Simulation summary

Experimentally, As2S3 (P21/c) has a refractive index of 2.4 (orpiment, at 589 nm, least principal value), an electronic permittivity of 7.5 and a size of the birefringence of 0.62 (orpiment, at 589 nm). At the r²SCAN+rVV10 shifted to the HSE06 gap level, orpiment (arsenic(III) sulfide) shows a long-wavelength index of refraction of 2.69, a high-frequency dielectric constant of 7.21, a real part of the complex refractive index at 589 nm of 2.90, an optical birefringence (λ → ∞) of 0.344, a birefringence Δn at 589 nm of 0.417 and a νd of 9.4.
According to r²SCAN, tetragonal Ca2Pd4InAs3 (space group P-4m2) has a ħω_p of 4.14 eV, a Fermi velocity vF (rms) of 5.14 ×10⁵ m/s, a product of resistivity and mean free path of 15.2 ×10⁻¹⁶ Ω m², a minimum plasma energy ħω_p of 3.74 eV, a largest principal plasma frequency of 4.32 eV and a ρλ product along the best axis of 13.4 ×10⁻¹⁶ Ω m².